Crystal & Case & Method & Result \\
\hline
the intermediate in the aqueous cleavage of the Ti-O bond of Ti(OH)3-OTi(OH)3 (a cluster model of TiO2) by F⁻ & 3 further explicit waters, etchant at 1 mol/L, a path on which the metal first binds the new group; at this point: with the bond whole and a new group other than water on the metal & ωB97M-V/SMD//B3LYP-D4 & WBI(Ti–O_leaving) 1.11; IAO charge on the central Ti atom 1.53 e; partial charge on the leaving oxygen from intrinsic atomic orbital analysis -0.78 e; Wiberg bond index (WBI) for the new Ti-F bond 0.70 \\
first activated complex formed as HBr splits the titanium–oxygen bond of Ti(OH)₃-OTi(OH)₃ (a cluster mimicking TiO₂) in aqueous solution & 3 further explicit waters, etchant at 1 mol/L, its parts already together, a path on which the metal first binds the new group; at this point: Ti-Br forms and H transfer & ωB97M-V/SMD//B3LYP-D4 & WBI(Ti–O_leaving) 0.63; IAO charge on the central Ti atom 1.48 e; partial charge on the leaving oxygen from intrinsic atomic orbital analysis -0.78 e; Wiberg index of the developing Ti···Br bond 0.27 \\
third transition state in the aqueous cleavage of the Ti-O bond of Ti(OH)2F-OTi(OH)3 (a cluster model of TiO2) by F⁻ & 3 further explicit waters, etchant at 1 mol/L, a path on which the metal first binds the new group; at this point: Ti-O breaks & ωB97M-V/SMD//B3LYP-D4 & WBI(Ti–O_leaving) 0.07; IAO charge on the central Ti atom 1.51 e; partial charge on the leaving oxygen from intrinsic atomic orbital analysis -0.80 e \\
the second transition state in the aqueous cleavage of the Ti-O bond of Ti(OH)3-OTi(OH)3 (a cluster model of TiO2) by HF2⁻ with NH4⁺ & 3 further explicit waters, etchant at 1 mol/L, its parts already together, a path on which the metal first binds the new group; at this point: Ti-F forms & ωB97M-V/SMD//B3LYP-D4 & WBI(Ti–O_leaving) 0.90; IAO charge on the central Ti atom 1.53 e; partial charge on the leaving oxygen from intrinsic atomic orbital analysis -0.71 e; Wiberg index of the developing Ti···F bond 0.07 \\
first intermediate in the cleavage of the Ti–O bond of the TiO₂ cluster model Ti(OH)₃-OTi(OH)₃ by HF in aqueous solution & 3 further explicit waters, etchant at 1 mol/L, a path on which the metal first binds the new group; at this point: with the bond whole and a new group other than water on the metal & ωB97M-V/SMD//B3LYP-D4 & WBI(Ti–O_leaving) 0.90; IAO charge on the central Ti atom 1.54 e; partial charge on the leaving oxygen from intrinsic atomic orbital analysis -0.75 e; Wiberg bond index (WBI) for the new Ti-F bond 0.72 \\
transition state 3 in the aqueous-phase Ti–O scission of the TiO₂ model cluster Ti(OH)₃-OTi(OH)₃ by H₃PO₄ & 3 further explicit waters, etchant at 1 mol/L, a path on which the metal first binds the new group; at this point: H transfer & ωB97M-V/SMD//B3LYP-D4 & WBI(Ti–O_leaving) 0.57; IAO charge on the central Ti atom 1.48 e; partial charge on the leaving oxygen from intrinsic atomic orbital analysis -0.76 e \\